Calculated properties

| compound | symmetry | case | theory | remark | electron affinity [eV] |
|---|---|---|---|---|---|
| monoclinic Ga2Ti2O7(010) surface | No. 14 | film 14.7 angstroms in thickness | HSE06 | - | 3.52 |
| orthorhombic GaAlBAs3(100) surface | No. 44 | film 9.4 angstroms in thickness | r2SCAN | - | 4.78 |
| orthorhombic Sn2OFBr(110) surface | No. 67 | film 5.1 angstroms in thickness | r2SCAN+D3(BJ)-ATM | - | 2.53 |
| In3Al2NP4 | Cm | (010) surface, 7.8 Å film | HSE12+SOC | - | 3.62 |
| monoclinic Ca2Ti2SnO8(110) surface | No. 12 | film 5.3 angstroms in thickness | HSE06 | - | 3.15 |
| PdSeO3 | - | neutral Se vacancy in a sheet, 40-atom cell | r2SCAN+rVV10 | doubtful | 5.04 |
| BaCaSn | - | (001) slab, thickness ≈ 10 Å | LDA | - | 2.35 |
| trigonal Hg3S2Se(11-20) surface | No. 156 | film 8.4 angstroms in thickness | r2SCAN | doubtful: the cells may differ in a second way, such as a distortion that only some of them made, so their differences needn't come from the stated change | 4.75 |
| rhombohedral InSbSe2(10-10) surface | No. 166 | film 7.2 angstroms in thickness | TASK | - | 3.73 |
| orthorhombic ordered In0.5Ga0.5P0.5Sb0.5(100) surface | No. 25 | film 10.5 angstroms in thickness | r2SCAN+rVV10 | - | 4.03 |
| monoclinic PbHfO3 (lead hafnate) | No. 11 | (010) face, film 10.3 angstroms in thickness | HSEsol | - | 2.08 |
| Hg2Zn3Se2Te3 | R3m | (11-20) surface, 4.3 Å film | LDA | - | 3.76 |
| Ba2CoB2O6 | C2/m | (100) surface, 8.3 Å film | HSE06 | not the ground state | 0.72 |
| monoclinic Al2Si2O7(010) surface | No. 14 | film 4.7 angstroms in thickness | r2SCAN | - | 3.05 |
| rhombohedral ordered GeSe0.5Te0.5(11-20) surface | No. 160 | film 8.2 angstroms in thickness | PBEsol | - | 4.16 |
| ordered PbS0.5Te0.125Se0.375 | - | atomically thin sheet | PBEsol | doubtful | 3.11 |
| tetragonal AuGaSe2(101) surface | No. 84 | film 4.4 angstroms in thickness | HSEsol | - | 3.18 |
| CdI2 (cadmium(II) iodide) | - | atomically thin sheet | LDA | - | 3.75 |
| trigonal BaCu2Se2(11-20) surface | No. 164 | film 4.2 angstroms in thickness | HSE06 | - | 1.89 |
| orthorhombic CaTiN2(100) surface | No. 59 | film 9.0 angstroms in thickness | LDA | - | 2.72 |
| monoclinic Na4GaI5(100) surface | No. 12 | film 13.1 angstroms in thickness | vdW-DF2 | - | 2.26 |
| rhombohedral Ba2AuN(11-20) surface | No. 166 | film 6.0 angstroms in thickness | HSE06 | - | 2.20 |
| orthorhombic SrAu2SiSe4(010) surface | No. 23 | film 7.7 angstroms in thickness | r2SCAN | - | 3.70 |
| monoclinic CsNaMgO2(001) surface | No. 15 | film 9.7 angstroms in thickness | r2SCAN+rVV10 | - | 1.32 |